Simulation summary

triplite-type Co2(PO4)F (C2/c) / r2SCAN+U / B0: 132 GPa
CdIn2GeN4 (Pmn21), (210) surface / r2SCAN+rVV10 / surface formation energy: 1.74 J/m2
Cu2CdO4 (I41/a) / r2SCAN+U / net magnetic moment μ: 0.00 Bohr magnetons per atom
AuGeAs (C2) / r2SCAN+rVV10 / formation energy per atom: -0.08 eV per atom
MnGa7Al24N32 (Cm), (111) surface / r2SCAN / surface formation energy: 2.12 J/m2
Sb4Se3S3 (P21/m) / DD-RSH-CAM with spin-orbit coupling / calculated lowest direct band-to-band transition energy minus band gap in DD-RSH-CAM: 0.11 eV
NiAuIn2 (P-3m1), (02-21) surface, no spin / RPBE / surface formation energy: 0.65 J/m2
Ba2La2Se5 (Cmcm), (130) surface / r2SCAN+rVV10 / IP: 4.31 eV
SrRh2As2 (I4/mmm), (001) surface / r2SCAN / surface formation energy: 0.67 J/m2
MgFeIr (Cmcm) / r2SCAN / net magnetic moment μ: 0.00 Bohr magnetons per atom
delafossite copper(I) aluminate (R-3m) / HSE06 / formation energy per atom: -2.19 eV per atom
Ti3V3Ge5 (C2/m), (20-1) surface / r2SCAN / surface formation energy: 1.87 J/m2
SrIn2As2 (P63/mmc) / the study of doping limits (r2SCAN, against HSE06's band edges) / n-type doping limit (E_CBM − EF): -0.61 eV / p-type pinning level E_pin − E_VBM: -1.11 eV / max(n-type doping limit below CBM, p-type doping limit above VBM): -0.61 eV
YCoBN (P4/nmm), neutral nitrogen vacancy, N-rich conditions / r2SCAN / energy of formation: 3.32 eV
monoclinic Cu6Sn5, (111) surface / r2SCAN / surface formation energy: 0.88 J/m2
MgCdTe2 (P-4m2), As on Te's site / r2SCAN+rVV10, against HSE06's band edges / EA − EV: 0.62 eV / depth of the defect's deepest level from the nearer band edge: 0.62 eV
Ni7PtSi8 (P-1), Ge at infinite dilution / r2SCAN / solution energy of Ge relative to its pure element: 0.14 eV / enthalpy of dissolution per Ge atom at saturation: 0.14 eV / volume change per Ge solute atom: 2.3 Å^3
PtN2 (Pa-3), Cu on Pt's site / the study of a defect (r2SCAN, against HSE06's band edges) / defect formation energy at mid-gap under the most favorable growth conditions: 1.96 eV
MgBe2S3 (Cc), Ag on Mg's site / the study of a defect (r2SCAN, against HSE06's band edges, with one trapped carrier's self-interaction removed) / defect formation energy at mid-gap under the most favorable growth conditions: 0.01 eV
AlTaBr8 (Cmcm) / an optimally tuned hybrid with spin-orbit coupling / calculated electronic band gap: 4.48 eV
NaRhBi (Pnma) / r2SCAN / formation energy per atom: -0.26 eV per atom
orthorhombic Cu8GeS6, (110) surface / r2SCAN / r²SCAN adsorption energy E_ads of molecularly adsorbed CH4: -0.13 eV
AgAsO3 (P-1) / r2SCAN / net magnetic moment μ: 0.00 Bohr magnetons per atom
Co2Ir (Cmcm), (010) surface, spin-restricted / r2SCAN+rVV10 / work function φ: 5.32 eV